PBEsol ΔSCF on HSE06 geometries run on SiO2 on Si(001) (model 2), Si atom (bonded to 2 O at 1.61 to 1.62 Å, 1 Cl at 2.04 Å and 1 Si at 2.36 Å; bonded to the added Cl; 0.8 Å into the Si from the interface) at a regular Si-Si bond with added Cl (charge 0; spin moment 1 μB; 1.0 Å into the Si from the interface) in a stack (remark: atoms' shifts narrowly missed their lab check; one small model of the interface; the mean of any spin-split line; the named bond stays whole, and another breaks; the frozen core made Si's shifts 12% too large in test molecules) finished: ΔBE (Si 2p, same atom, with defect minus without) = 0.65 eV
PBEsol ΔSCF on HSE06 geometries run on monoclinic HfO2(001)/amorphous SiO2 stack, Si atom (bonded to 1 H at 1.46 Å and 3 O at 1.60 to 1.66 Å; bonded to the added H; 1.4 Å into the amorphous SiO2 from the interface) at interstitial H (charge -1; 1.5 Å into the amorphous SiO2 from the interface) in a stack (remark: atoms' shifts narrowly missed their lab check; one small model of the interface; atoms move off their sites; the frozen core made Si's shifts 12% too large in test molecules) finished: Si 2p core-level shift with respect to the mean binding energy in the interior of a-SiO2 without the defect = -1.97 eV, initial-state part of ΔEB(Si 2p) w.r.t. the mean EB of interior sites in amorphous SiO2 with the defect absent = -1.45 eV, final-state relaxation component of the silicon 2p photoemission shift from the average line inside the amorphous SiO2 before the defect is introduced = -0.52 eV
r2SCAN ΔSCF on HSE06 geometries run on nitrided SiO2/4H-SiC (polar faces), Si atom (bonded to 1 H at 1.71 Å and 3 C at 1.83 to 1.85 Å; bonded to the added H; 0.9 Å into the 4H-SiC from the interface at the Si face (0001) of 4H-SiC) at an O vacancy with added H (charge +1; 0.8 Å into the amorphous SiO2 from the interface at the Si face (0001) of 4H-SiC) in a stack (remark: atoms' shifts narrowly missed their lab check; one small model of the interface; a lower structure may be missing; the frozen core made Si's shifts 12% too large in test molecules) finished: ΔBE (Si 2p, same atom, with defect minus without) = 0.78 eV
HSE06 ΔSCF run on SiO2 on Si0.75Ge0.25(001) strained to Si, Si atom (bonded to 3 Si at 2.38 to 2.41 Å; 0.0 Å from the defect's centre; 0.5 Å into the Si0.75Ge0.25 from the interface) at a Si dangling bond (backed by three Si) (charge -1; 0.5 Å into the Si0.75Ge0.25 from the interface) in a stack (remark: atoms' shifts narrowly missed their lab check; one small model of the interface; the alloy is an ordered stand-in; the frozen core made Si's shifts 12% too large in test molecules) finished: Si 2p core-level shift relative to the mean binding energy inside defect-free Si0.75Ge0.25 = -1.40 eV